{"compound": "Zr6AgGa2", "space_group": "#189", "method": "r²SCAN+rVV10", "calculated bandgap energy [eV]": 0.00}